DFT results

ordered In₀.₅Ga₀.₅S (P6̄m2, #187)
functional: MACE-MPA-0+D3(BJ) (machine-learned potential)
bulk modulus: 24 GPa

Cs2MoZnF6 (Fm-3m)
functional: RPBE+U
net magnetic moment: 0.2 μB/atom